{"formula": "the aqueous cleavage of the Si-Ge bond of Si(OH)2-Ge on an edge of a ten-atom cage cut from silicon and capped with H, as on a (100) face, with Si elsewhere (a cluster model of SiGe) by F⁻", "case": "3 further explicit waters, etchant at 1 mol/L, associative path", "xc": "ωB97M-V/C-PCM//B3LYP-D4", "remark": "this method missed its lab check", "complexation free energy at 25 °C (reactant complex minus separated reactants) [kJ/mol]": 9.0, "Gibbs free energy change at 25 °C from the separated reactants to transition state 1 (Si-F bond-forming step) [kJ/mol]": 28.1, "Gibbs energy change from the separated reactants to the first intermediate (adduct) at 25 °C [kJ/mol]": 1.1, "G_rel(TS2) at 25 °C (Si–Ge bond rupture, isolated reactants = 0) [kJ/mol]": 1.4, "Gibbs free energy of the second intermediate (bond cleaved, new group on the central atom) relative to the separated reactants at 25 °C [kJ/mol]": -19.0, "ΔG(separated reactants → H-transfer TS3) at 25 °C [kJ/mol]": 5.5}
{"formula": "attack of HF2⁻, accompanied by NH4⁺, that cleaves the Ge–Si bond of GeH(SiH3)2-SiH3 (a molecular model of SiGe) in water", "case": "3 additional explicit water molecules, 1 M preassociated etchant, direct pathway without adduct formation", "xc": "r2SCAN-D4/SMD//B3LYP-D4", "remark": "this method missed its lab check", "complexation free energy at 25 °C (reactant complex minus separated reactants) [kJ/mol]": 26.4, "G(TS) − G(separated reactants) at 25 °C for forming Ge-F, breaking Ge-Si and transferring H [kJ/mol]": 173.2, "ΔG(separated reactants → product complex) at 25 °C [kJ/mol]": 35.6}
{"formula": "Ga–N bond cleavage in Ga(NH2)2(NH3)-NHGa(NH2)2(NH3) (a cluster model of GaN) by F⁻ in aqueous solution", "case": "with 3 extra explicit water molecules and 1 M etchant, route where the new group first attaches to the metal", "xc": "ωB97M-V/SMD//B3LYP-D4", "remark": "this method missed its lab check; includes the metal's uptake of water; the metal may hold too few waters; forms with a further bridge, which can be much lower, were left out", "complexation free energy at 25 °C (reactant complex minus separated reactants) [kJ/mol]": -40.7, "Gibbs free energy change at 25 °C from the separated reactants to transition state 1 (Ga-F bond-forming step) [kJ/mol]": 2.9, "intermediate free energy referenced to the free reactants (bond not yet broken, entering group other than water bonded to the metal, 25 °C) [kJ/mol]": -14.3, "G_rel(TS2) at 25 °C (Ga–N bond rupture, isolated reactants = 0) [kJ/mol]": 10.6, "ΔG(separated reactants → product complex) at 25 °C [kJ/mol]": -17.0}
{"formula": "acid hydrolysis of the Ta–O bond in the Ta2O5 cluster model TaO(OH)2-OTaO(OH)2 by aqueous H3O⁺", "case": "explicit solvation by 2 extra waters, 1 molar etchant, hydrolytic mechanism", "xc": "ωB97M-V/SMD//B3LYP-D4", "remark": "this method missed its lab check; includes the metal's uptake of water; the metal may hold too few waters; forms with a further bridge, which can be much lower, were left out", "complexation free energy at 25 °C (reactant complex minus separated reactants) [kJ/mol]": -87.4}